Simulation summary

SnGe2ZnO4 [Pm, no. 6] was studied in r2SCAN+rVV10, where its hole mass (harmonic mean over directions) equals 0.508 m_e, its highest zone-centre vibration of the computed cell equals 657.1 cm⁻¹ and its energy of mixing from Sn3ZnO4 and Ge3ZnO4 in the Pm structure equals -1.804 meV/atom.
AuAgO3 [Cc, no. 9] was studied in mTASK, where its hole mass (harmonic mean over directions) equals 2.939 m_e.
Nb2O5 [P21/m] was studied in DFT (LDA) (remark: doubtful), where its hole mass (harmonic mean over directions) equals 2.663 m_e.
AlCd2AgTe4 [I-42m, no. 121] was studied in mTASK, where its hole mass (harmonic mean over directions) equals 0.469 m_e.
SnBa4F10 [I4/m, no. 87] was studied in DFT (PBEsol) (remark: doubtful), where its hole mass (harmonic mean over directions) equals 5.019 m_e.
GaAlInAs2Sb [P1, no. 1] was studied in HSEsol, where its hole mass (harmonic mean over directions) equals 0.154 m_e and its energy of mixing from InAl2As2Sb and InGa2As2Sb in the Cm structure equals 1.635 meV/atom.
A sheet of CoS2O6F2 [P-3] (1 layer) was studied in HISS, where its hole mass (harmonic mean over directions) equals 3.260 m_e and its largest spin moment on one atom equals 2.749 μB.
Within DFT (r2SCAN), Ag4Sr4Te3SBr4 [I4mm, no. 107] is found to have a hole mass (harmonic mean over directions) of 0.656 m_e.
ScY2N3 [P-3m1, no. 164] was studied in DFT (r2SCAN), where its hole mass (harmonic mean over directions) equals 0.419 m_e.
Within DFT (PBEsol), TlScGeBr6 [P312, no. 149] is found to have a hole mass (harmonic mean over directions) of 2.332 m_e, a shear modulus (Hill average) of 6.08 GPa, a Young's modulus (Hill average) of 16.27 GPa, an elastic constant C11 of 34.14 GPa and an elastic constant C12 of 20.78 GPa.
Within HSE12s, Na4Rb2AsP [Pmm2, no. 25] (remark: doubtful) is found to have a hole mass (harmonic mean over directions) of 1.118 m_e.
TiHfMg2O6 [R3, no. 146] was studied in N12, where its hole mass (harmonic mean over directions) equals 2.098 m_e.
ZrAgCu2LiSe4 [P-42m, no. 111] was studied in DFT (PBEsol), where its hole mass (harmonic mean over directions) equals 0.617 m_e.
Within DFT (r2SCAN), Al2InAs3 [Cc, no. 9] is found to have a hole mass (harmonic mean over directions) of 0.218 m_e.
Be4Cd2Se5S [P1, no. 1] was studied in DFT (PBEsol), where its hole mass (harmonic mean over directions) equals 0.409 m_e and its energy of mixing from CdBe2S3 and CdBe2Se3 in the Cc structure equals 4.009 meV/atom.
Within SOGGA, W3MoS4Te4 [Cm] is found to have a hole mass (harmonic mean over directions) of 1.101 m_e.
HgMg2Se3 [Cc, no. 9] was studied in HSE12 (remark: doubtful), where its hole mass (harmonic mean over directions) equals 0.443 m_e.
SnCs2Cl2At2 [I4/mmm, no. 139] was studied in DFT (PBEsol), where its hole mass (harmonic mean over directions) equals 0.259 m_e, its shear modulus (Hill average) equals 5.07 GPa, its Young's modulus (Hill average) equals 13.66 GPa, its elastic constant C11 equals 37.45 GPa and its elastic constant C12 equals 9.86 GPa.
Within DFT (r2SCAN), Al5PSb4 [I-4, no. 82] is found to have a hole mass (harmonic mean over directions) of 0.264 m_e.
Within WC, Rb2TeSeS4 [P1, no. 1] (remark: doubtful) is found to have a hole mass (harmonic mean over directions) of 1.267 m_e.
Ag2SiSe3 [Cmc2_1, no. 36] was studied in DFT (PBEsol), where its hole mass (harmonic mean over directions) equals 0.609 m_e, its shear modulus (Hill average) equals 14.74 GPa, its Young's modulus (Hill average) equals 40.49 GPa, its Poisson's ratio (Hill average) equals 0.374 and its longitudinal speed of sound in a polycrystal equals 3.626 km/s.
CuCaTeF [P4/nmm, no. 129] was studied in SOGGA, where its hole mass (harmonic mean over directions) equals 0.440 m_e.
Within r2SCAN+D3(BJ), a two-dimensional crystal of ZrF4 [Ccce, no. 68] (1L) is found to have a hole mass (harmonic mean over directions) of 1.935 m_e.
Within rVV10, N2S3Cl2 [P2_1, no. 4] is found to have a hole mass (harmonic mean over directions) of 1.933 m_e.
A sheet of CoFCl [P21/m] (1 layer) was studied in r2SCAN+rVV10, where its hole mass (harmonic mean over directions) equals 5.240 m_e and its largest spin moment on one atom equals 2.634 μB.
Within r2SCAN+SOC, AlInCu2Te4 [I-42m, no. 121] is found to have a hole mass (harmonic mean over directions) of 0.191 m_e.
YHBrI [P-3m1] was studied in r2SCAN+rVV10 (remark: doubtful: differences from other cells or methods may come from unequal k-meshes, smearings or other settings), where its hole mass (harmonic mean over directions) equals 1.050 m_e.
Within r2SCAN+D3(BJ), Zn2CdS2Te [P3m1, no. 156] is found to have a hole mass (harmonic mean over directions) of 0.286 m_e.
A two-dimensional crystal of MoWS3Se [P2/m, no. 10] (1L) was studied in DFT (LDA) (remark: doubtful), where its hole mass (harmonic mean over directions) equals 0.471 m_e.
Ga6Te2Se3S [Cm, no. 8] was studied in r2SCAN+D3(BJ), where its hole mass (harmonic mean over directions) equals 0.568 m_e.
MoScO4F [C2/m, no. 12] was studied in r2SCAN+D3(BJ) (remark: doubtful: it relaxed to a cell whose proportions differ from the given one's by over 8%), where its hole mass (harmonic mean over directions) equals 3.458 m_e.
A sheet of InGaSTe [R3m] (2 layers) was studied in DFT (LDA), where its hole mass (harmonic mean over directions) equals 2.163 m_e.